DFT results

Calculations on the reaction O-H* + Hf(NEtMe)4 → O-Hf(NEtMe)3* + HNEtMe (Hf(NEtMe)4 = tetrakis(ethylmethylamido)hafnium) at a full inhibitor layer of ethanol (bound by EtOH + OH* → C2H5O* + H2O; 5.9 per nm²) on OH-terminated amorphous HfO2 (6.7 OH nm⁻²) (1.19 nm² surface unit cell) with optB88-vdW//r²SCAN+rVV10 (remark: not checked against measurements; a lower path may exist; from a constrained structure, not a true saddle; one patch of a glass that a learned potential made) yield an apparent activation energy relative to the separated reactants of 4.25 eV and an E_TS(inhibited) − E_TS(uninhibited), each at its best site of 6.43 eV. With rev-vdW-DF2//r²SCAN+rVV10, we obtain for the reaction SiH2(NEt2)2 → SiH(NEt2)2* + H* (SiH2(NEt2)2 = bis(diethylamino)silane) at a full inhibitor layer of butanethiol (bound by BuSH → C4H9S* + ½ H2; 6.1 per nm²), less one molecule per cell, on W(110) (clean surface) (1.48 nm² surface unit cell) (remark: not checked against measurements; the inhibitors move aside, over an unknown barrier; the reference layer relaxed to a lower form; the top may be a constrained point on the way into the layer) an apparent activation energy relative to the separated reactants of 3.14 eV and an E_TS(inhibited) − E_TS(uninhibited), each at its best site of 6.55 eV. Calculations on the reaction Ru(tmm)(CO)3 → Ru(tmm)(CO)2* + CO* (Ru(tmm)(CO)3 = tricarbonyl(trimethylenemethane)ruthenium) at a full inhibitor layer of acetone (bound by acetone → C3H5O* + ½ H2; 4.4 per nm²), less one molecule per cell, on Ru(0001) (clean surface) (1.57 nm² surface unit cell) with r²SCAN+rVV10 (remark: not checked against measurements; a lower path may exist; from a constrained structure, not a true saddle; the inhibitors move aside, over an unknown barrier; the top may be a constrained point on the way into the layer) yield an apparent activation energy relative to the separated reactants of -0.03 eV and an E_TS(inhibited) − E_TS(uninhibited), each at its best site of 3.91 eV. Calculations on the reaction Ru(EtCp)2 → Ru(EtCp)* + EtCp* (Ru(EtCp)2 = bis(ethylcyclopentadienyl)ruthenium) at a full inhibitor layer of butylsilane (bound by SiH3(nBu) → SiC4H11* + ½ H2; 6.1 per nm²) on Cu(111) (clean surface) (1.48 nm² surface unit cell) with r²SCAN+rVV10 (remark: not checked against measurements; a surface atom is drawn up, over an unknown barrier; from a constrained structure, not a true saddle; its electronic state is in doubt) yield an apparent activation energy relative to the separated reactants of 5.17 eV and a reaction barrier from the adsorbed state of 5.63 eV.